RbSrCl2Br (101) (space group P4/mbm, no. 127), 9.4 Å film / rMS-RPBEl (remark: doubtful: it includes the strain energy of another functional's geometry) / surface energy 0.2 J/m2
Rh2B (001) (space group Pnnm, no. 58), 4.7 Å film / rev-vdW-DF2 (remark: doubtful: it includes the strain energy of another functional's geometry) / surface energy 2.9 J/m2
Ru3CuAl2 (space group P-3m1), (10-10) surface, 3.6 Å film / PBEsol / surface energy 2.7 J/m2
Sc2GeS (10-10) (space group R-3m, no. 166), 6.4 Å film / HISS+SOC (remark: doubtful: it includes the strain energy of another functional's geometry) / surface energy 1.6 J/m2
Mg3MoN4 (001) (space group C2/m, no. 12), 12.1 Å film / SevenNet-l3i5+D3(BJ) (machine-learned potential) / surface energy 1.1 J/m2
Pt5NiCu6 (space group Immm), (001) surface, 11.4 Å film / HSE06 (remark: doubtful: it includes the strain energy of another functional's geometry) / surface energy 1.4 J/m2
CdZn3Se2Te2 (010) (space group Cm, no. 8), 8.4 Å film / MACE-MPA-0 (machine-learned potential) / surface energy 0.2 J/m2
LuNbO4 (001) (space group C2/m, no. 12), 13.5 Å film / MACE-MPA-0 (machine-learned potential) / surface energy 1.0 J/m2